First-principles data

ordered Hf0.5Zr0.5S2 (#2) by PBE+D3(BJ) -> crystallographic density Dx 5.069 g/cm3, nearest-neighbor distance averaged over all atoms 2.542 Å, mean interatomic distance between zirconium and its 6 nearest neighbouring atoms 2.557 Å
NbGeSb (#129), (100) face, 5.5 Å thick by GGA-PBEsol -> nearest-neighbor distance averaged over all atoms 2.716 Å, film thickness t from the outermost nuclear positions 3.708 Å, minimum distance between any two atoms 2.622 Å
ordered Ba0.5Ca0.5Sb2 (#6), neutral Ca-on-Sb antisite (Ca_{Sb}) (site 1 of 4), 24-atom supercell, referenced to the pure elements by GGA-PBEsol -> E_f -0.06 eV
Cr2CN (#164) by r²SCAN (remark: doubtful: it includes the strain energy of another functional's geometry) -> ΔHf -0.16 eV atom⁻¹
ordered In0.6Al0.4P (#44), neutral Cu interstitial (Cu_{i}), 30-atom supercell, referenced to the pure elements by GGA-PBEsol -> E_f 1.77 eV
VFe2Co (#123), (110) face, 8.1 Å thick by r²SCAN (remark: doubtful) -> calculated Eg 0.00 eV
NbMoN2 (#187), C-on-N substitution (C_{N}) (next to 3 Mo and 3 Nb), x_C = 6.25% by GGA-PBE -> D(E) averaged from about 0.4 eV below to about 0.4 eV above EF 0.382 states/eV per atom
CoNiSi4 (#12), (100) face, 12.4 Å thick by LDA (remark: doubtful: it includes the strain energy of another functional's geometry) -> specific surface energy 1.63 J/m^2
ordered W0.125Mo0.875N (#8), neutral Mo monovacancy (V_{Mo}) (site 3 of 5), 32-atom supercell, referenced to the pure elements by GGA-PBE -> E_f 0.80 eV
ZrSnS4 (#10), nanosheet, 2-layer stack by PBE+D3(BJ) -> cleavage energy Ecl 0.37 J/m^2
sphalerite (ZnS), (110) face, 9.5 Å thick by GGA-PBEsol -> calculated smallest direct gap 2.398 eV [observed: bulk ZnS (sphalerite, F-43m): band gap = 3.6 eV (at Γ)]
MgCdSTe (#160), (11-20) face, 6.5 Å thick by r²SCAN (remark: doubtful: it includes the strain energy of another functional's geometry) -> specific surface energy 0.38 J/m^2